Computed values

monoclinic AgAl2Se3I in Cm
functional: MACE-MPA-0 (machine-learned potential)
Voigt–Reuss–Hill shear modulus: 14.07 GPa
isotropic Young's modulus in the Voigt–Reuss–Hill (VRH) scheme: 36.46 GPa
Voigt-Reuss-Hill Poisson ratio ν_VRH: 0.296
longitudinal sound speed in the polycrystalline material: 3.338 km s⁻¹
polycrystalline transverse sound velocity: 1.798 km s⁻¹
Debye temperature Θ_D from the average sound velocity: 195.3 K